Crystal  Symmetry  System  Theory  Root-mean-square displacement of the atoms from their lattice sites [Å]  Largest principal strain against the perfect crystal at equal volume (in any cell, uncertain by up to 2 points) [%]
Ta  Im-3m  randomly placed Sn atoms on Ta sites, 12.0 per 100 lattice sites  DFT (PBEsol)  0.09  0.5